Computed values

| formula | theory | remark | thermochemical threshold at 0 K [eV] |
|---|---|---|---|
| gas-phase dissociative electron attachment e⁻ + SiH(NMe2)3 → SiH(NMe2)2⁻ + NMe2 | PBE0-D3(BJ)//ωB97X-D3(BJ) | not checked against measurements | 2.98 |
| gas-phase dissociative ionization e⁻ + MoCl2(NMe2) → MoCl2⁺ + NMe2 + 2 e⁻ | CCSD(T)//ωB97X-D3(BJ) | not checked against measurements | 12.14 |
| the gas-phase dissociative electron attachment e⁻ + Sr(allyl)2 → Sr(allyl)⁻ + allyl | r2SCAN-D4//ωB97X-D3(BJ) | not checked against measurements | 1.58 |
| reaction AlClI(g) + e⁻ → AlCl⁻(g) + I(g) | ωB97M-V//ωB97X-D3(BJ) | not checked against measurements | 1.33 |
| gas-phase dissociative ionization e⁻ + SiI(OMe) → SiI⁺ + OCH3 + 2 e⁻ | r2SCAN-D4//ωB97X-D3(BJ) | not checked against measurements | 11.76 |
| dissociative ionization of gaseous MoH₃ by electron impact to give rearranged MoH₂⁺, neutral H and 2 outgoing electrons | ωB97M-V//ωB97X-D3(BJ) | not checked against measurements | 9.45 |
| dissociative electron attachment to gas-phase TeOF₂ yielding O⁻ and TeF₂ | r2SCAN-D4//ωB97X-D3(BJ) | not checked against measurements | 3.10 |
| reaction VOBr(g) + e⁻ → VBr⁺(g) + O(g) + 2e⁻ | ωB97M-V//ωB97X-D3(BJ) | not checked against measurements; unsure, as CCSD(T) disagrees | 13.67 |